Calculated properties

At the PBEsol level, a neutral nitrogen vacancy defect (Vac$_{N}$) (site 6 of 7) in Hf$_{7}$ZrCN$_{7}$ (space group P1) (32-atom cell, from the pure elements) (remark: doubtful) shows an E$_{form}$ of 3.35 eV. At the r2SCAN level, a substitutional zirconium impurity at the hafnium site (Zr$_{Hf}$) in Hf$_{2}$Pd (space group I4/mmm) (25% Zr) shows a lattice constant a of 3.283 Å, a lattice parameter c of 10.79 Å, an average bond length at the dopant site (14 nearest neighbors) of 3.144 Å and a relative change in volume per atom of 1.118 %. At the PBEsol level, a neutral Ta-on-Nb antisite in Ta3Nb2C5 (space group C2/m) (30-atom cell, from the pure elements) shows an E$_{form}$ of -0.04 eV. At the PBE level, the SnGeSb$_{2}$Te$_{5}$(010) surface (space group Cm) (6.1 Å film) shows a valence band maximum below the vacuum level of 4.43 eV. At the RPBE level, Sc$_{3}$Al$_{2}$GaN$_{6}$ (space group C2/m) shows an effective mass of electrons of 0.25 m_0. At the PBE+D3(BJ) level, MgZnBr$_{4}$ (space group C2/m) shows an E$_{f}$ of -1.37 eV per atom. According to LDA, the beta-CuCl(11$\bar{2}$0) surface (5.7 Å film) has a calculated band gap of 2.12 eV. Measurements on bulk CuCl (phase not stated) find a band gap of 3.4 eV (4.2 K, direct). At the r2SCAN level, the Ga$_{5}$P$_{3}$As$_{2}$(100) surface (space group I$\bar{4}$m2) (4.0 Å film) shows a valence band maximum below the vacuum level of 5.53 eV. According to PBEsol, the HfCoNiSi$_{2}$(100) surface (space group I$\bar{4}$m2) (3.7 Å film) has a work function φ of 4.43 eV. According to PBE, the CsCl-type CoSi(110) surface (space group Pm$\bar{3}$m) (7.9 Å film) has an average nearest-neighbor distance of 2.347 Å, a height difference between the highest and lowest nuclei in the film of 6.073 Å and a shortest interatomic distance d$_{min}$ of 2.291 Å. According to PBEsol, a substitutional gallium impurity at the magnesium site (Ga$_{Mg}$) (site 2 of 2) in Mg$_{2}$GeSiO$_{6}$ (space group R3) (1 in 8) has a net spin magnetisation per cell of 0.924 μ_B. At the LDA level, Li substituting for Pd in L11 PdPt (space group R-3m) (1 in 16) shows a lattice constant a of 2.726 Å, a lattice parameter c of 13.42 Å, an average bond length at the dopant site (12 nearest neighbors) of 2.695 Å and a relative change in volume per atom of -0.632 %. At the PBEsol level, Mn$_{6}$FeCu (space group Pm$\bar{3}$) (remark: doubtful) shows a density of electronic states g(E) within roughly 0.4 eV on either side of the Fermi level of 1.491 states/eV per atom. At the PBEsol level, the (11-20) surface of HgZnTe2 (space group R3m) (6.7 Å film) shows a valence band maximum below the vacuum level of 5.08 eV. According to PBE+D3(BJ), a substitutional carbon impurity at the gallium site (C$_{Ga}$) (site 4 of 4) in Ga$_{4}$Se$_{3}$S (space group P3m1) (under +2% of biaxial strain in the (0001) plane, 1 in 16) has a lattice constant a of 3.813 Å, a lattice parameter c of 15.29 Å, an average bond length at the dopant site (4 nearest neighbors) of 2.114 Å and a relative change in volume per atom of -1.669 %. At the r2SCAN level, galena (PbS) (space group Fm$\bar{3}$m) shows an isotropic aggregate V$_{P}$ of 3.723 km/s, a shear sound speed (polycrystalline) of 2.093 km/s and a Debye temperature from elastic wave velocities of 232.6 K. In the lab, it shows a longitudinal speed of sound of 3450 m/s (300 K, ultrasonic pulse-echo), a transverse speed of sound of 1840 m/s (cubic, 298 K) and a Debye temperature of 229 K (from elastic constants). According to PBE+D3(BJ), the (001) surface of CsI3 (space group Pnma) (15.7 Å film) (remark: doubtful: it includes the strain energy of another functional's geometry) has a surface formation energy of 0.15 J m⁻². According to PBE, SnSi$_{4}$C$_{5}$ (space group Cm) has an average nearest-neighbor distance around C (CN = 4) of 1.960 Å. At the PBEsol level, Ta$_{2}$TiVO$_{8}$ (space group Cm) shows an E$_{f}$ of -2.94 eV per atom. At the PBE level, a neutral gold vacancy defect (Vac$_{Au}$) (site 4 of 4) in InAu$_{7}$O$_{4}$ (space group C2/m) (36-atom cell, from the pure elements) shows an E$_{form}$ of -0.43 eV. According to PBEsol, a neutral carbon vacancy defect (Vac$_{C}$) (site 3 of 3) in Ta$_{4}$C$_{3}$ (space group R3m) (28-atom cell) has a density of electronic states g(E) within roughly 0.4 eV on either side of the Fermi level of 0.329 states/eV per atom. According to PBEsol, a substitutional niobium impurity at the tantalum site (Nb$_{Ta}$) in TaRu (space group R$\bar{3}$m) (1 in 16) has a lattice constant a of 2.913 Å, a lattice parameter c of 12.84 Å, an average bond length at the dopant site (12 nearest neighbors) of 2.821 Å and a relative change in volume per atom of -0.067 %. At the PBE level, a substitutional nitrogen impurity at the oxygen site (N$_{O}$) (site 1 of 4) in HfTi$_{3}$O$_{8}$ (space group P2/m) (12.5% N) shows a net spin magnetisation per cell of 1 μ_B and a maximum atom-resolved spin moment of 0.852 μ_B. At the PET-OMat-S (machine-learned potential) level, Al2InB3Sb3As3 (space group Cm) shows a G$_{H}$ of 31.11 GPa, a VRH Young's modulus of 79.55 GPa, a frequency of the highest optical mode at Γ in the computed cell of 545.0 1/cm, a mixing enthalpy with respect to Cm Al$_{2}$InB$_{3}$Sb$_{6}$ and Cm Al$_{2}$InB$_{3}$As$_{6}$ of 76.22 meV atom⁻¹, a Poisson's ratio ν$_{H}$ in the Hill approximation of 0.279 and a theoretical Vickers hardness (H$_{v}$, empirical model) of 4.698 GPa. At the PBEsol level, the MnFe$_{2}$Co(110) surface (space group P4mm) (5.9 Å film) shows a work function φ of 4.89 eV. At the PET-OMAD-S (machine-learned potential) level, KInS$_{2}$ (space group I$\bar{4}$2d) (remark: doubtful: the cell is unstable against strain in DFT) shows an elastic stiffness constant C$_{11}$ of 61.64 GPa, an elastic stiffness constant C$_{12}$ of 25.18 GPa, an elastic stiffness constant C$_{13}$ of 19.45 GPa, an elastic stiffness constant C$_{33}$ of 19.33 GPa and an elastic stiffness constant C$_{44}$ of 9.11 GPa. According to PBE, HfZrO$_{4}$ (space group P2$_{1}$/c) (remark: doubtful: it includes the strain energy of another functional's geometry) has an E$_{f}$ of -3.40 eV per atom. According to PET-MAD-S 1.6 (machine-learned potential), K2PdBr3Cl (space group Amm2) has a volume of 32.7 Å^3/atom. According to PBE, the Ga$_{2}$AlP$_{3}$(11$\bar{2}$0) surface (space group P3m1) (5.7 Å film) has a valence band maximum below the vacuum level of 5.49 eV. According to PBE, NbSiAs (space group P4/nmm) has a density of electronic states g(E) within roughly 0.4 eV on either side of the Fermi level of 0.243 states/eV per atom. At the PET-OMAD-S (machine-learned potential) level, TiNbGe$_{2}$Si$_{2}$ (space group F222) shows an E$_{f}$ of -0.56 eV per atom. At the revTPSS level, a (100) thin film of In$_{2}$AlN$_{3}$ (about 10 Å thick (on the ordered crystal's own axes), with Sb for the outermost In) shows a valence band maximum below the vacuum level of 5.07 eV.